| formula | symmetry | system | method | remark | result | measured |
|---|---|---|---|---|---|---|
| bismuth selenoiodide | No. 62 | (010)-oriented surface, 4.2 Å film | HSE06 | - | ionization energy 6.6 eV | BiSeI (Pnma): ionisation energy 6.3 eV (approximate, BiOI contamination on sample surface) |
| MnNiZn2 intermetallic | No. 123 | - | PET-OMat-S (machine-learned potential) | - | atomic volume 13 Å³/atom | - |
| magnesium zinc sulfide Mg6ZnS7 | No. 166 | neutral sulfur vacancy (site 3 of 4), 42-atom cell | HSE06+D3(BJ) | - | computed width of the largest electronic gap close to E_F 1.143 eV; computed electronic gap between occupied and empty levels 1.117 eV | - |
| high-temperature tetragonal niobium oxide phosphate | - | neutral niobium vacancy, 28-atom cell | PBEsol | - | computed width of the largest electronic gap close to E_F 2.537 eV; computed electronic gap between occupied and empty levels 0.000 eV | - |
| MnB2 | P6/mmm | Ag substituting for Mn, 1 in 8 | PET-OMat-S (machine-learned potential) | - | substitutional energy 4.8 eV | - |
| titanium tantalum carbide TiTaC | No. 156 | (11-20)-oriented surface, 6.1 Å film | PBEsol | - | vacuum work function 3.4 eV | - |
| YScInN3 | P3m1 | Pb substituting for In, 1 in 4 | WC | doubtful: it includes the strain energy of another functional's geometry | substitutional energy 2.3 eV | - |
| MoPt2-type Pt2V | - | (010)-oriented surface, 9.6 Å film | MEAM (force field) | - | γ_surf 2.7 J m⁻² | - |
| FeCoB2 | Pmn21 | (100) surface, 7.5 Å film | PBEsol | - | average nearest-neighbor distance 1.924 Å; extent of the slab's atomic coordinates along the surface normal 5.904 Å; closest atom–atom distance 1.788 Å | - |
| zirconium nickel germanide ZrNiGe2 | No. 31 | - | r²SCAN | - | mean density of states in a window of roughly ±0.2 eV centred on E_F 0.371 states/eV per atom | - |
| TiS | P63/mmc | (10-10) surface, 8.5 Å film | PBE | - | mean density of states in a window of roughly ±0.2 eV centred on E_F 1.208 states/eV per atom | - |
| PbGeCSi | No. 160 | (11-20)-oriented surface, 3.8 Å film | LDA | - | ionization energy 4.9 eV | - |
| Si3Ge2C3 | No. 42 | (110)-oriented surface, 11.9 Å film | PBE | - | vacuum work function 4.8 eV | - |
| Sn2HfS5Se | No. 8 | - | r²SCAN+D3(BJ) | - | mean layer spacing 6.015 Å | - |
| GaInNAs | No. 160 | (11-20)-oriented surface, 5.6 Å film | PBE | - | electron affinity 4.6 eV | - |
| zirconium titanium carbide ZrTiC2 | No. 59 | - | PBEsol | - | atomic volume 11 Å³/atom | - |
| boron nitride | - | nanosheet | HSE06 | - | electron affinity 0.9 eV | - |
| cadmium zinc selenide CdZn2Se3 | No. 156 | chlorine atom occupying a selenium lattice site (next to 3 Cd and 1 Zn), 1 in 12 | PBE | doubtful: it includes the strain energy of another functional's geometry | substitutional energy 0.4 eV | - |
| SnGeBr2I2 | No. 10 | nanosheet, 1 layer | r²SCAN+rVV10 | - | electron affinity 4.1 eV | - |
| pyrargyrite silver thioantimonite | - | silicon atom occupying an antimony lattice site, 1 in 4 | PBEsol | - | cell length a 10.30 Å; lattice parameter c 9.422 Å; average distance from the dopant site to its 3 nearest neighbors 2.232 Å; relative change in volume per atom -3.019 % | - |
| In2CTe | No. 160 | - | PET-MAD-S 1.6 (machine-learned potential) | - | VRH shear modulus G 26.71 GPa; VRH-averaged elastic modulus E 69.20 GPa; C11 112.8 GPa; C12 33.66 GPa; C13 28.97 GPa; C33 99.48 GPa | - |
| Ga2AlN2P | Cm | neutral P interstitial, 24-atom cell | PBEsol | - | maximum host-atom displacement 0.761 Å | - |
| Ge2SiN4 | No. 6 | neutral germanium vacancy (site 4 of 4), 28-atom cell | r²SCAN+D3(BJ) | - | maximum local spin moment 0.731 Bohr magnetons | - |
| wurtzite SiGe | P63mc | B substituting for Si, 1 in 18 | LDA | - | cell length a 3.844 Å; lattice parameter c 6.380 Å; average distance from the dopant site to its 4 nearest neighbors 2.111 Å; relative change in volume per atom -2.393 % | - |